{"compound": "Rb4CdAs2", "space_group": "R-3m, no. 166", "method": "DFT-PBEsol", "lowest optical phonon at the zone centre (negative if imaginary) [cm⁻¹]": 30.83}
{"compound": "C7H5P", "space_group": "Pc, no. 7", "method": "HISS+SOC", "electron effective mass [m_e]": 1.88}
{"compound": "SnC9Si2", "space_group": "P-4m2, no. 115", "method": "hybrid DFT (HSE06)", "remark": "doubtful", "theoretical band gap [eV]": 0.40}
{"compound": "Ba2LaTaO6", "space_group": "R-3", "method": "RS-DDH", "theoretical smallest direct gap [eV]": 5.703}
{"compound": "CdH2", "space_group": "Pbcn, no. 60", "method": "DFT-PBEsol", "elastic Debye temperature [K]": 280.9}
{"compound": "UCoGa5", "space_group": "P4/mmm, no. 123", "method": "HSEsol", "largest spin moment on one atom [μB]": 2.166}
{"compound": "Ag2BaNb2O7", "space_group": "I4/mmm", "method": "GW (G0W0@HSE06)", "theoretical band gap [eV]": 2.74}
{"compound": "CoNiRhSe4", "space_group": "Cm, no. 8", "method": "PET-OMat-S (machine-learned potential)", "remark": "without LO-TO splitting", "highest zone-center phonon [cm-1]": 232}